{"formula": "SiH2(NEt2)2 adsorbed on TiN(111), with a full layer of O in the places of the next N", "case": "coverage 0.68 per nm², intact", "xc": "r2SCAN+rVV10", "remark": "not checked against measurements; an idealized termination; at best metastable, as a reacted form is lower in r2SCAN+rVV10; a bond of the surface opens", "E_ads (negative for stable adsorption) [eV]": -1.36}
{"formula": "HfCp2Cl2 adsorbed on Si(100)-(2×1), with one H on each dimer atom", "case": "molecular adsorption, coverage 0.85 nm⁻²", "xc": "HSE06-D3//r2SCAN+rVV10", "remark": "not checked against measurements", "E_ads (negative for stable adsorption) [eV]": -0.75}
{"formula": "atomic O adsorbed on bare rutile TiO₂(110)", "case": "0.87 adsorbates per nm²", "xc": "r2SCAN+rVV10", "remark": "not checked against measurements; depends on the slab's thickness", "E_ads (negative for stable adsorption) [eV]": -1.99, "adsorption energy with respect to 1/2 O₂(g) [eV]": 0.84}
{"formula": "Al(CH3CH(CH2)CH3)2(CH3) adsorbed on Al-terminated γ-TiAl(110)", "xc": "r2SCAN+rVV10//rev-vdW-DF2", "remark": "the same calculation in rev-vdW-DF2 missed its lab check; the slab's lower magnetic state isn't used", "adsorption energy (negative values indicate binding) [eV]": -1.39, "E_f [reference phases: Al(s), CH₄(g), H₂(g)] [eV]": 5.20}
{"formula": "NEt3 adsorbed on amorphous SiO2 with 4.1 OH per nm²", "case": "molecular adsorption, coverage 0.69 nm⁻²", "xc": "r2SCAN+rVV10", "remark": "this method missed its lab check; one small patch, and a learned potential made the glass; the surface is metastable, as it has a lower form; at best metastable, as a reacted form is lower in r2SCAN+rVV10", "E_ads (negative for stable adsorption) [eV]": -1.03}
{"formula": "N₂O adsorption complex on clean Ru(0001)", "case": "molecular adsorption, coverage 0.99 nm⁻²", "xc": "rev-vdW-DF2", "remark": "the same calculation in r2SCAN+rVV10 missed its lab check; at best metastable, as a reacted form is lower in r2SCAN+rVV10", "E_ads (negative for stable adsorption) [eV]": -1.24}
{"formula": "HCOOH on an a-HfO₂ surface with an OH density of 6.7 nm⁻²", "case": "molecular adsorption, coverage 0.84 nm⁻²", "xc": "ωB97M-V//r2SCAN+rVV10", "remark": "not checked against measurements; one small patch, and a learned potential made the glass; at best metastable, as a reacted form is lower in r2SCAN+rVV10", "E_ads (negative for stable adsorption) [eV]": -1.19}
{"formula": "H₂ on the Al/Ni-terminated (110) surface of NiAl at an initial Cl coverage of 8.5 atoms nm⁻²", "case": "supercell area of 0.94 nm²", "xc": "optB88-vdW//rev-vdW-DF2", "remark": "the same calculation in rev-vdW-DF2 missed its lab check on clean surfaces", "adsorption energy (negative values indicate binding) [eV]": -0.06, "change in E_ads with respect to the pristine surface (positive = less strongly bound) [eV]": -0.01}
{"formula": "Ir(211) with adsorbed CH₃", "xc": "r2SCAN+rVV10//rev-vdW-DF2", "remark": "the same calculation in rev-vdW-DF2 missed its lab check", "adsorption energy (negative values indicate binding) [eV]": -2.73, "formation energy referenced to gas-phase CH₄ and H₂ [eV]": -0.39}
{"formula": "CH₄ on β-Si₃N₄(0001) with surface coverages of 6.0 NH₂/nm² and 6.0 NH/nm²", "case": "molecular adsorption, coverage 0.67 nm⁻²", "xc": "CCSD(T)-corrected RPA+rSE//r2SCAN+rVV10", "remark": "not checked against measurements", "E_ads (negative for stable adsorption) [eV]": -0.11}
{"formula": "SiH₂Cl₂ adsorbed on hydroxylated m-ZrO₂(-111), 4.5 bridging OH nm⁻²", "case": "molecular adsorption, coverage 0.75 nm⁻²", "xc": "ωB97M-V//r2SCAN+rVV10", "remark": "not checked against measurements; at best metastable, as a reacted form is lower in r2SCAN+rVV10; a bond of the surface opens", "E_ads (negative for stable adsorption) [eV]": -1.90}
{"formula": "Zr(NEtMe)4 adsorbed on bare AlN(10-10)", "case": "molecular adsorption, coverage 0.59 nm⁻²", "xc": "r2SCAN+rVV10", "remark": "not checked against measurements; partly dissociated, with a bond stretched by over 18%", "E_ads (negative for stable adsorption) [eV]": -5.89}
{"formula": "Al(CH₃)Br₂(ads) on Al₃Ti(110) with Al termination", "xc": "r2SCAN+rVV10//rev-vdW-DF2", "remark": "the same calculation in rev-vdW-DF2 missed its lab check", "adsorption energy (negative values indicate binding) [eV]": -1.96, "E_f (vs. Al(s), HBr(g), CH₄(g), H₂(g)) [eV]": -3.50}
{"formula": "Al/Co-terminated CoAl(110) with adsorbed cyclo-C(CHCH₃)CHCHCHCH", "xc": "optB88-vdW//rev-vdW-DF2", "remark": "the same calculation in rev-vdW-DF2 missed its lab check", "adsorption energy (negative values indicate binding) [eV]": -2.23, "formation energy referenced to gas-phase CH₄ and H₂ [eV]": 5.98}
{"formula": "TaI₄(ads) on TaSi₂(10-12) with Si termination", "xc": "optB88-vdW//rev-vdW-DF2", "remark": "the same calculation in rev-vdW-DF2 missed its lab check", "adsorption energy (negative values indicate binding) [eV]": -3.58, "E_f [reference phases: Ta(s), HI(g), H₂(g)] [eV]": -5.93}
{"formula": "SiMe2Cl2 adsorbed on bare C54-TiSi2(001)", "case": "coverage 0.64 per nm², intact", "xc": "optB88-vdW", "remark": "not checked against measurements; the thin slab distorts; the surface is metastable, as it has a lower form; at best metastable, as a reacted form is lower in r2SCAN+rVV10", "E_ads (negative for stable adsorption) [eV]": -0.95}
{"formula": "atomic Br on free-standing single-layer MoS₂", "case": "0.72 adsorbates per nm²", "xc": "RPBE-D3//r2SCAN+rVV10", "remark": "not checked against measurements", "E_ads (negative for stable adsorption) [eV]": -0.72, "adsorption energy with respect to 1/2 Br₂(g) [eV]": 0.40}
{"formula": "MoOF₄ on O-precovered Mo(110) (8.0 O/nm²)", "case": "supercell area of 1.12 nm²", "xc": "r2SCAN+rVV10//rev-vdW-DF2", "remark": "the same calculation in rev-vdW-DF2 missed its lab check on clean surfaces; the layer rearranges into a higher form than its reference, and a lower one may exist", "adsorption energy (negative values indicate binding) [eV]": -2.86}
{"formula": "trimethylaluminum on Ge(100)(2×1) with each dimer atom capped by one Cl", "case": "molecular adsorption, coverage 0.78 nm⁻²", "xc": "HSE06-D3//r2SCAN+rVV10", "remark": "not checked against measurements; counts from the monomer, though the vapour can be largely dimers; at best metastable, as a reacted form is lower in r2SCAN+rVV10", "E_ads (negative for stable adsorption) [eV]": -0.44}
{"formula": "SiCl₂ adsorbed on Si-terminated CoSi₂(111) precovered with 10.8 O per nm²", "case": "supercell area of 1.12 nm²", "xc": "RPBE//rev-vdW-DF2", "remark": "the same calculation in rev-vdW-DF2 missed its lab check on clean surfaces; the surface itself rearranges; the layer rearranges into a lower form than its reference; an adsorbed state may be short-lived; the layer has a lower arrangement that the search missed; may include a further rebuilding of the surface", "adsorption energy (negative values indicate binding) [eV]": -0.12, "change in E_ads with respect to the pristine surface (positive = less strongly bound) [eV]": 1.48}
{"formula": "BCl3 adsorbed on bare Cu2O(111)", "case": "coverage 0.81 per nm², intact", "xc": "r2SCAN+rVV10", "remark": "not checked against measurements; the surface is metastable, as it has a lower form", "E_ads (negative for stable adsorption) [eV]": -2.62}
{"formula": "MeSO3H adsorbed on hydroxylated α-Al2O3(0001), with 15.3 bridging OH per nm²", "case": "molecular adsorption, coverage 0.73 nm⁻²", "xc": "ωB97M-V//r2SCAN+rVV10", "remark": "not checked against measurements; at best metastable, as a reacted form is lower in r2SCAN+rVV10", "E_ads (negative for stable adsorption) [eV]": -0.71}
{"formula": "TMA on the clean GaN(10-10) surface", "case": "molecular adsorption, coverage 1.01 nm⁻²", "xc": "RPA+rSE@PBEsol//r2SCAN+rVV10", "remark": "not checked against measurements; partly dissociated, with a bond stretched by over 18%; counts from the monomer, though the vapour can be largely dimers; at best metastable, as a reacted form is lower in r2SCAN+rVV10", "E_ads (negative for stable adsorption) [eV]": -2.27}
{"formula": "CoCp2 adsorbed on bare Co(0001)", "case": "molecular adsorption, coverage 1.19 nm⁻²", "xc": "r2SCAN+rVV10", "remark": "this method missed its lab check; partly dissociated, with a bond stretched by over 18%; at best metastable, as a reacted form is lower in r2SCAN+rVV10", "E_ads (negative for stable adsorption) [eV]": -1.93}
{"formula": "Si(nPr)Cl3 adsorbed on Si0.5Ge0.5(100)-(2×1), with one H on each dimer atom", "case": "molecular adsorption, coverage 0.82 nm⁻²", "xc": "HSE06-D3//r2SCAN+rVV10", "remark": "not checked against measurements; one random arrangement of the alloy", "E_ads (negative for stable adsorption) [eV]": -0.58}
{"formula": "CH₃CH(CH₃)NCHCH₃ on Al-terminated θ-CuAl₂(001)", "xc": "optB88-vdW//rev-vdW-DF2", "remark": "the same calculation in rev-vdW-DF2 missed its lab check", "adsorption energy (negative values indicate binding) [eV]": -2.25, "E_form (ref. CH₄(g), NH₃(g), H₂(g)) [eV]": 2.22}
{"formula": "Zn_ad on Cu(111)", "xc": "optB88-vdW//rev-vdW-DF2", "remark": "the same calculation in rev-vdW-DF2 missed its lab check", "adsorption energy (negative values indicate binding) [eV]": -1.07, "formation energy with respect to Zn(s) [eV]": -0.02}
{"formula": "HBr adsorbed on Si-terminated ZrSi2(021) (axes c < a < b)", "xc": "optB88-vdW//rev-vdW-DF2", "remark": "the same calculation in rev-vdW-DF2 missed its lab check; some starts fell apart, so it may be short-lived", "adsorption energy (negative values indicate binding) [eV]": -0.35}
{"formula": "CH₃C(CH₃)NCCH on Co/Si-terminated CoSi(100)", "xc": "optB88-vdW//rev-vdW-DF2", "remark": "the same calculation in rev-vdW-DF2 missed its lab check", "adsorption energy (negative values indicate binding) [eV]": -2.58, "E_form (ref. CH₄(g), NH₃(g), H₂(g)) [eV]": 5.21}
{"formula": "SiH₂Br₂(ads) on Mo₃Si(110) with Si termination", "xc": "optB88-vdW//rev-vdW-DF2", "remark": "the same calculation in rev-vdW-DF2 missed its lab check; some starts fell apart, so it may be short-lived", "adsorption energy (negative values indicate binding) [eV]": -1.56, "E_form (ref. HBr(g), SiH₄(g), H₂(g)) [eV]": -3.13}
{"formula": "Pt(CH3)2(cod) adsorbed on Si-terminated PtSi(011) (axes b < a < c)", "case": "cod: 1,5-cyclooctadiene", "xc": "r2SCAN+rVV10//rev-vdW-DF2", "remark": "the same calculation in rev-vdW-DF2 missed its lab check", "adsorption energy (negative values indicate binding) [eV]": -2.50, "E_f [reference phases: Pt(s), CH₄(g), H₂(g)] [eV]": 8.54}
{"formula": "Ru(EtCp)2 adsorbed on hydroxylated bixbyite Y2O3(111), with 3.1 bridging OH per nm²", "case": "molecular adsorption, coverage 0.52 nm⁻²", "xc": "RPBE-D3//r2SCAN+rVV10", "remark": "not checked against measurements", "E_ads (negative for stable adsorption) [eV]": -1.12}